DFT results

amorphous 4:2:3 indium-gallium-zinc oxide, Ga atom (bonded to 4 O; 3.65 Å from the defect) at an O vacancy (charge 0; the missing O was bonded to 3 In; nearest metals In at 1.5 Å, In at 2.1 Å, In at 2.5 Å, Zn at 2.8 Å and Zn at 3.3 Å) | DFT-r2SCAN (remark: not checked against measurements; a learned potential made the glass; with the core hole its sign may differ) | Ga 1s XPS binding energy shift (initial-state approximation) referenced to the mean of all Ga sites in the defect-free film: 0.18 eV | initial-state Ga 1s core-level binding energy shift relative to the same atom in the defect-free structure: 0.07 eV
metathesis reaction SiH₂Cl₂ + Zn(C₂H₅)₂ → SiHCl₂CH₂CH₃ + ZnH(C₂H₅) in the gas phase | transition-state theory with Eckart tunneling on PW6B95-D3(BJ)//ωB97X-D3(BJ) (remark: not checked against measurements) | log10 of the high-pressure-limit rate constant (cm³ molecule⁻¹ s⁻¹) at 100 °C: -29.1 | log10 of the high-pressure-limit rate constant (cm³ molecule⁻¹ s⁻¹) at 200 °C: -26.2 | log10 of the high-pressure-limit rate constant (cm³ molecule⁻¹ s⁻¹) at 300 °C: -24.3 | log10 of the high-pressure-limit rate constant (cm³ molecule⁻¹ s⁻¹) at 400 °C: -23.0
W, substitutional Ni (Ni_W) | DFT-PBEsol (remark: this method missed its lab check) | isotropic elastic dipole (positive for lattice expansion): -8.0 eV
gas-phase reaction Al(CH3)BrCl → Al(CH3)Cl + Br | ωB97M-V//PBE0-D3(BJ) (remark: not checked against measurements) | reaction enthalpy Δ_rH at T = 298 K: 425.5 kJ/mol
TiN(111), with a full layer of O in the places of the next N, and H on one O in three, carrying the product of Mo(CO)6 → Mo(CO)5* + CO, reaction Mo(CO)5* + H2 → Mo(CO)4(H2)* + CO, at a gas pressure of 10 Pa, in a 0.93 nm² simulation cell | transition-state theory on optB88-vdW//r2SCAN+rVV10 (remark: not checked against measurements; the ligand could probably leave far faster unaided; the precursor's own reaction is doubtful; the saddle may be that of another motion) | log10(net TOF / s⁻¹) at 150 °C, without competing reactions: -7.1 | log10(net TOF / s⁻¹) at 250 °C, without competing reactions: -4.6 | log10(net TOF / s⁻¹) at 350 °C, without competing reactions: -2.9 | log10(net TOF / s⁻¹) at 450 °C, without competing reactions: -1.7
reaction [Sn(OH)₆]²⁻ + C₂H₂O₄ ⇌ [Sn(C₂O₄)(OH)₄]²⁻ + 2 H₂O in aqueous solution, ligand, in any protonation state: oxalate | LC-ωPBE-D3(BJ)/SMD//B3LYP-D4 with no outer waters (remark: not checked against measurements, and ωB97M-V/SMD's mean absolute error on binding constants is 8.1 log units) | log10 equilibrium constant (25 °C): 24.4
alpha-Al₂O₃, Al monovacancy (V_Al), charge +2, spin 3/2, about C1 symmetry, nucleus: O with 1 O at 1.48 Å and 2 Al at 2.07 to 2.08 Å, 2.71 Å from the atom with the most spin | PBEsol on HSE06 geometries (remark: a lower, rearranged state exists; the state is in doubt) | ¹⁷O A_iso: -6.07 MHz | b(¹⁷O) in A∥ = a + 2b: -5.89 MHz | e²qQ/h for ¹⁷O: -18.6 MHz | net spin within the atom's Voronoi cell: 0.148 electrons
Si–O bond cleavage in SiF₃-OSi(OH)₃ (a cluster model of SiO₂) by H₂F₃⁻ in aqueous solution, associative pathway, 3 additional explicit waters, etchant concentration 1 mol/L | ωB97M-V/SMD//B3LYP-D4 (remark: this method missed its lab check) | ΔG‡ of TS4 measured from the separated reactants at 25 °C (Si–O scission and H transfer): -30.3 kJ/mol | ΔG of the product complex vs. separated reactants (25 °C): -67.0 kJ/mol
monoclinic (P21/c) HfO2, clamped to the polar phase's (101) plane at -3% biaxial strain, in its own lowest orientation | DFT-r2SCAN (remark: not checked against measurements; the monoclinic phase is strongly distorted) | minimum pseudocubic lattice parameter: 4.879 Å | pseudocubic lattice parameter b_pc, with a_pc ≤ b_pc ≤ c_pc: 5.206 Å | longest pseudocubic lattice constant: 5.482 Å
NiSi (nickel silicide) (Pnma), F interstitial defect (Fᵢ), lowest-energy site, F coordinated by 1 Si and 2 Ni, host Si pushed off lattice sites | DFT-r2SCAN | shortest F-Si interatomic distance: 1.64 Å | shortest F-Ni interatomic distance: 2.00 Å | off-center displacement of F from the vacancy at the nearest ideal Si site: 0.78 Å
gaseous TaF5 in the saturated vapor over solid Ta4F20, molecular crystal, space group C2/m, 1 formula unit per primitive cell | PBE0-D4//rev-vdW-DF2 (remark: the same calculation in rev-vdW-DF2 missed its lab check on differences between like compounds; melting and decomposition are ignored; a very soft mode may overstate the entropy and pressure) | equilibrium mole fraction at the temperature corresponding to a vapor pressure of 1 mmHg: 3.1e-05
gas-phase dissociative ionization e⁻ + SbH2(tBu) → SbH(tBu)⁺ (rearranged) + H + 2 e⁻ | r2SCAN-D4//ωB97X-D3(BJ) (remark: not checked against measurements) | thermodynamic threshold energy at 0 K: 10.30 eV